First-principles data

## trigonal Hf5S3Se6Te (P3m1, no. 156)
N12 results
density of states N(E) averaged over approximately EF ± 0.4 eV: 0.181 states/eV per atom

## monoclinic Na2Sb2SeS3 (C2/m, no. 12)
r²SCAN results
electron band mass: 0.26 mₑ

## Ti4CoCu8Al3 (P4/mmm)
GGA-PBEsol results
formation energy from the elements: -0.13 eV atom⁻¹

## MnCu4Al5 (P4/mmm)
GAM results
remark: doubtful
density of states N(E) averaged over approximately EF ± 0.2 eV: 0.309 states/eV per atom

## cubic Sr2CoPO6 (Fm-3m, no. 225)
GGA-PBEsol results
cell volume per atom: 10.5 Å3/atom

## Ti5Mo4Ru (P4/mmm)
GGA-PBEsol results
density of states N(E) averaged over approximately EF ± 0.2 eV: 1.256 states/eV per atom

## Na2AlH5 (P4/mmm)
AFQMC results
E_coh: 2.407 eV atom⁻¹

## Pd6AuCu2Sn3 (Pmmm), -2.25% biaxial strain in the (010) plane
GGA-PBEsol results
minimum optical phonon frequency ω_min at the Γ point (imaginary modes negative): 56.73 cm^-1

## monoclinic SrLaAgZn (Cm, no. 8)
PET-MAD-S 1.6 (machine-learned potential) results
G_VRH: 11.20 GPa
E_VRH: 30.53 GPa
maximum zone-centre vibrational frequency of the computational cell: 143.4 cm^-1
energy relative to the Amm2 ordering: -4.791 meV/atom
isotropic Poisson ratio (VRH): 0.363
polycrystalline longitudinal elastic wave velocity vl: 3.023 km s⁻¹

## orthorhombic Cu3TeF8 (C222, no. 21)
GGA-PBEsol results
density of states N(E) averaged over approximately EF ± 0.4 eV: 0.526 states/eV per atom
spin polarization near the Fermi level: -61.49 %
maximum site-projected spin moment: 0.305 μB

## tetragonal dipotassium tellurate (K2TeO4) (I4/mmm, no. 139)
HSE results
calculated electronic band gap: 2.81 eV

## trigonal Zr2TiSn2Se10 (P3m1, no. 156), -2.4% [1-100] uniaxial strain
revTPSS results
remark: doubtful: the gap is so narrow that the bands may be crossed or inverted
calculated direct band gap: 0.141 eV

## tetragonal Gd2CrO6 (I-42m, no. 121)
CHGNet 0.3.0 (machine-learned potential) results
G_VRH: 11.07 GPa
E_VRH: 32.06 GPa
stiffness matrix element C11: 137.3 GPa
stiffness matrix element C12: 92.07 GPa
stiffness matrix element C13: 81.97 GPa
stiffness matrix element C33: 150.6 GPa

## rhombohedral Zr2WTi2C5 (R-3m, no. 166), at 12 GPa
r2SCAN+D3(BJ)-ATM+SOC results
calculated electronic band gap: 0.00 eV

## PbSnSeTe (P4mm)
PET-OMat-S (machine-learned potential) results
cell volume per atom: 32.0 Å3/atom

## cubic AlCo3 (Pm-3m, no. 221), +1.5% isotropic strain within the (001) plane
PBEsol+SOC results
net magnetization: 0.94 Bohr magnetons per atom

## tetragonal Mn4Fe3Ni (I4/mmm, no. 139)
MEAM (force field) results
stiffness matrix element C44: 105.5 GPa
isotropic Poisson ratio (VRH): 0.319
polycrystalline longitudinal elastic wave velocity vl: 5.554 km s⁻¹
vt (polycrystal): 2.863 km s⁻¹
θD from the mean sound velocity: 417.7 K

## monoclinic Zr2NiGeSi (C2/m, no. 12), +1.2% isotropic strain within the (001) plane
SevenNet-l3i5 (machine-learned potential) results
strain energy per atom: 3.510 meV/atom
average in-plane stress (tensile positive): 2.762 GPa

## trigonal KLi2LaBi2 (P-3m1, no. 164)
PET-OMAD-S (machine-learned potential) results
remark: without LO-TO splitting
maximum zone-center phonon frequency (no LO-TO splitting): 338 cm^-1

## cubic In6Al2O (Fm-3m, no. 225)
GGA-PBEsol results
density of states N(E) averaged over approximately EF ± 0.2 eV: 0.471 states/eV per atom

## triclinic BeZn3Cd6S2Te8 (P1, no. 1)
HSE results
cell volume per atom: 29.6 Å3/atom

## tetragonal VZnHgGa (I4/mmm, no. 139)
GGA-PBEsol results
cell volume per atom: 15.4 Å3/atom

## tetragonal Ti4CrPt3 (P4/mmm, no. 123)
r²SCAN results
remark: doubtful: it includes the strain energy of another functional's geometry
formation energy from the elements: -0.69 eV atom⁻¹

## cubic KVN2 (Fd-3m, no. 227), lattice parameters set to RbVN2 values
HSE results
average nearest-neighbor distance ⟨dNN⟩: 2.184 angstrom
⟨d⟩ from the K site to its 20 NNs: 3.465 angstrom